Computed values

| Compound | System | Method | Remark | Log10 of the reverse rate constant in s⁻¹ (400 °C) | Log10 of the reaction probability per collision (400 °C) |
|---|---|---|---|---|---|
| amorphous HfO2 with 6.7 OH/nm² | reaction O-H* + MoCl5 → O-MoCl4* + HCl at a full inhibitor layer of bis(dimethylamino)dimethylsilane (bound by SiMe2(NMe2)2 + H* → SiC4H12N* + C2H7N; 1.7 per nm²), less one molecule per cell,, 1.19 nm² surface unit cell, gas-phase pressure of 10 Pa | transition-state theory on r2SCAN+rVV10 | not checked against measurements; an unconfirmed saddle; one patch of a glass that a learned potential made; with estimated vibrations | 10.6 | 0.0 |